## ordered Ge<sub>0.25</sub>Si<sub>0.75</sub> (P-4m2, #115), Ce replacing Ge, atomically ordered alloy, each species in equilibrium with its pure elemental phase
hybrid DFT (HSE06) results
remark: a hybrid suits this metal reservoir poorly; not checked against measurements
formation energy with Fermi level in mid gap: 1.80 eV
most stable charge with Fermi level in mid gap: 0.00 e
formation energy with Fermi level at valence band top (charge +1): 1.41 eV
formation energy with Fermi level at valence band top (charge 0): 1.80 eV
formation energy with Fermi level at valence band top (charge -1): 2.29 eV

## Al₈As₇Sb (F4̄3m), Sc atom occupying an Al lattice site (Sc_Al), an ordered alloy, on the 16e site with 4 As neighbours at a mean 2.48 Å, with the pure elements as reservoirs
rev-vdW-DF2 with HSE06 band edges results
remark: not checked against measurements
formation energy with Fermi level in mid gap: -0.34 eV
most stable charge with Fermi level in mid gap: 0.00 e

## ordered inverse spinel O₄SnZn₂ (P4₁22), Ir atom occupying a Sn lattice site (Ir_Sn), with the pure elements as reservoirs
hybrid DFT (HSE06) results
remark: a hybrid suits this metal reservoir poorly; not checked against measurements
formation energy with Fermi level in mid gap: 3.02 eV
most stable charge with Fermi level in mid gap: 0.00 e
formation energy with Fermi level at valence band top (charge +2): 0.90 eV
formation energy with Fermi level at valence band top (charge +1): 1.49 eV
formation energy with Fermi level at valence band top (charge 0): 3.02 eV
formation energy with Fermi level at valence band top (charge -1): 5.88 eV

## AlAs₈Ga₇ (F4̄3m), Na in an interstitial position (Naᵢ), an ordered alloy, with the pure elements as reservoirs
hybrid DFT (HSE06) results
remark: a lower state may be missing; not checked against measurements
formation energy with Fermi level in mid gap: 0.75 eV
most stable charge with Fermi level in mid gap: 1 e
formation energy with Fermi level at valence band top (charge +1): 0.01 eV

## CN₄Si₂ (Aea2), W in an interstitial position (Wᵢ), with the pure elements as reservoirs
hybrid DFT (HSE06) results
remark: a lower state may be missing; a hybrid suits this metal reservoir poorly; not checked against measurements
formation energy with Fermi level in mid gap: 3.31 eV
most stable charge with Fermi level in mid gap: 0.00 e
formation energy with Fermi level at valence band top (charge +3): -0.11 eV
formation energy with Fermi level at valence band top (charge +2): 0.28 eV
formation energy with Fermi level at valence band top (charge +1): 1.34 eV
formation energy with Fermi level at valence band top (charge 0): 3.31 eV

## AlGa₃P₄ (P4̄3m), C atom occupying an Al lattice site (C_Al), an ordered alloy, with the pure elements as reservoirs
r²SCAN with HSE06 band edges results
remark: not checked against measurements
formation energy with Fermi level in mid gap: 5.03 eV
most stable charge with Fermi level in mid gap: 1 e

## O₆Pb₂TiZr (R3m), Ag in an interstitial position (Agᵢ), with the pure elements as reservoirs
r²SCAN with HSE06 band edges results
remark: a lower state may be missing; not checked against measurements
formation energy with Fermi level in mid gap: 2.91 eV
most stable charge with Fermi level in mid gap: 1 e

## As₂Se₃ (C2/m), Bi atom occupying an As lattice site (Bi_As), on the 4i site with 3 Se neighbours at a mean 2.47 Å, with the pure elements as reservoirs
hybrid DFT (HSE06) results
remark: not checked against measurements
formation energy with Fermi level in mid gap: -0.60 eV
most stable charge with Fermi level in mid gap: 0.00 e
formation energy with Fermi level at valence band top (charge 0): -0.60 eV

## ferroelectric Bi₂O₉SrTa₂, Ga atom occupying a Ta lattice site (Ga_Ta), with the pure elements as reservoirs
rev-vdW-DF2 with HSE06 band edges results
remark: not checked against measurements
formation energy with Fermi level in mid gap: 5.86 eV
most stable charge with Fermi level in mid gap: -2 e

## anatase O₂Ti, Er atom occupying a Ti lattice site (Er_Ti), with the pure elements as reservoirs
hybrid DFT (HSE06) results
remark: a hybrid suits this metal reservoir poorly; the guest's 4f shell is frozen; not checked against measurements
formation energy with Fermi level in mid gap: 1.61 eV
most stable charge with Fermi level in mid gap: -1 e
formation energy with Fermi level at valence band top (charge +3): 0.17 eV
formation energy with Fermi level at valence band top (charge +1): 1.46 eV
formation energy with Fermi level at valence band top (charge -1): 3.45 eV

## rocksalt PbS, Ge atom occupying a Pb lattice site (Ge_Pb), with the pure elements as reservoirs
r²SCAN+rVV10 with HSE06 band edges results
remark: not checked against measurements
formation energy with Fermi level in mid gap: 1.16 eV
most stable charge with Fermi level in mid gap: 0.00 e

## C (Fd-3m), interstitial Zn, with the pure elements as reservoirs
hybrid DFT (HSE06) results
remark: a lower state may be missing; not checked against measurements
formation energy with Fermi level in mid gap: 18.96 eV
most stable charge with Fermi level in mid gap: 0.00 e
formation energy with Fermi level at valence band top (charge +2): 16.04 eV
formation energy with Fermi level at valence band top (charge 0): 18.96 eV
formation energy with Fermi level at valence band top (charge -2): 26.53 eV

## S₃SeZn₄ (P4̄3m), Ca atom occupying a Zn lattice site (Ca_Zn), an ordered alloy, with the pure elements as reservoirs
r²SCAN with HSE06 band edges results
remark: not checked against measurements
formation energy with Fermi level in mid gap: -1.62 eV
most stable charge with Fermi level in mid gap: 0.00 e

## cubic SrTiO3 (Pm-3m), Ce on Ti's site, with the pure elements as reservoirs
r²SCAN with HSE06 band edges results
remark: not checked against measurements
formation energy with Fermi level in mid gap: 1.81 eV
most stable charge with Fermi level in mid gap: 0.00 e

## 2H-MoTe₂ (P6₃/mmc), Na atom occupying a Mo lattice site (Na_Mo), with the pure elements as reservoirs
hybrid DFT (HSE06) results
remark: a hybrid suits this metal reservoir poorly; not checked against measurements
formation energy with Fermi level in mid gap: 3.18 eV
most stable charge with Fermi level in mid gap: -1 e
formation energy with Fermi level at valence band top (charge 0): 3.45 eV
formation energy with Fermi level at valence band top (charge -1): 3.78 eV
formation energy with Fermi level at valence band top (charge -2): 4.43 eV

## AlGaSb₂ (P4̄m2), Ge atom occupying a Sb lattice site (Ge_Sb), an ordered alloy, with the pure elements as reservoirs
hybrid DFT (HSE06) results
remark: not checked against measurements
formation energy with Fermi level in mid gap: 0.58 eV
most stable charge with Fermi level in mid gap: -1 e
formation energy with Fermi level at valence band top (charge -1): 1.12 eV